Simulation summary

Crystal  Functional  Remark  Result
a-Al-Mg-Si-Ti-O (cation ratio Al:Mg:Si:Ti = 60:19:15:6)  HSE  a learned potential made the glass  calculated gap with tail states 4.56 eV
amorphous Si50La35B15 oxynitride with 8% N  r2SCAN+rVV10  a learned potential made the glass  density 4.088 g/cm³; Young's modulus 73.9 GPa; mean coordination of the cations 4.96; mean bond length 2.072 Å; formation energy -3.07 eV/atom
tungsten-iridium-platinum-boron metallic glass (53 at.% W, 30 at.% Ir, 7 at.% Pt and 10 at.% B)  r²SCAN  a learned potential made the glass  density 18.95 g/cm³; mean coordination 11.9; mean bond length 2.747 Å; formation energy 0.0680 eV/atom
amorphous Ga42Si30W20In8 oxide  r2SCAN+rVV10  a learned potential made the glass  density 4.513 g/cm³; Young's modulus 62.5 GPa; mean coordination of the cations 4.46; mean bond length 1.825 Å; formation energy -2.30 eV/atom
amorphous Si71B21Ca8 oxynitride with 20% N  r2SCAN+rVV10  a learned potential made the glass  density 2.332 g/cm³; Young's modulus 74.1 GPa; mean coordination of the cations 3.92; mean bond length 1.702 Å; formation energy -2.48 eV/atom
amorphous As24Si11.5Se64.5  HSE  a learned potential made the glass  calculated gap without tail states 2.52 eV
amorphous Si85Mg15 oxynitride with 50% N  r2SCAN+rVV10  a learned potential made the glass  density 2.772 g/cm³; Young's modulus 157 GPa; mean coordination of the cations 4.15; mean bond length 1.774 Å; formation energy -1.94 eV/atom
amorphous Sb36Ge24S40  r2SCAN with HSE06's shift  a learned potential made the glass; this method failed a lab check: Tauc gap, between like materials  calculated Tauc gap 0.687 eV
a-(Si0.79Ge0.21)O2  r2SCAN+rVV10  a learned potential made the glass  density 2.509 g/cm³; Young's modulus 59.2 GPa; mean coordination of the cations 4.01; mean bond length 1.647 Å; formation energy -2.70 eV/atom
amorphous Ge30S40Se30  r2SCAN with HSE06's shift  a learned potential made the glass  refractive index at 1550 nm 2.199
amorphous germanium-tellurium-sulfur (50 at.% Ge, 19 at.% Te and 31 at.% S)  r²SCAN  a learned potential made the glass  static dielectric constant 26.5
amorphous germanium-silicon-sulfur (12 at.% Ge, 20 at.% Si and 68 at.% S)  a learned potential  -  density 1.773 g/cm³; number density 29.54 atoms/nm³; mean coordination 2.655
a-Zn-Ge-In-O (cation ratio Zn:Ge:In = 70:24:6)  r2SCAN with HSE06's shift  a learned potential made the glass  refractive index at 633 nm 1.958
amorphous Si80B20 oxide  r2SCAN+rVV10  a learned potential made the glass  density 2.117 g/cm³; Young's modulus 52.4 GPa; mean coordination of the cations 3.80; mean bond length 1.579 Å; formation energy -2.88 eV/atom
a-Si27.5Y6.8La5.6O33.1N27  r2SCAN with HSE06's shift  a learned potential made the glass  refractive index at 633 nm 1.931
amorphous germanium-arsenic-tellurium-selenium (29 at.% Ge, 5 at.% As, 40 at.% Te and 26 at.% Se)  r2SCAN+rVV10  a learned potential made the glass  density 4.923 g/cm³; Young's modulus 18.3 GPa; mean coordination 2.67; mean bond length 2.548 Å; formation energy -0.0350 eV/atom